rearranged F,NH-containing a-Si$_{3}$N$_{4}$ surface after adsorption of 6.9 HF molecules per nm², 1.16 nm² surface cell; RPBE//r²SCAN+rVV10 (remark: a rebuilt layer, which a real surface needn't reach; one patch of a glass that a learned potential made); shift of the vacuum level from the unmodified surface (against the potential deep in the slab): -0.16 eV
hydroxylated monoclinic ZrO$_{2}$(001) with a bridging OH coverage of 7.5 per nm², in which 3.7 OH per nm² have been replaced by F, 1.07 nm² surface cell; r²SCAN+rVV10; shift of the vacuum level from the unmodified surface (against the potential deep in the slab): 0.73 eV
Ge(100)-(2×1), with one H on each dimer atom, after adsorbing 6.3 O per nm², 1.28 nm² cell; RPBE//r²SCAN+rVV10 (remark: a rebuilt layer, which a real surface needn't reach; r2SCAN+rVV10 missed its lab check on level shifts); shift of the vacuum level from the unmodified surface (against the potential deep in the slab): 0.63 eV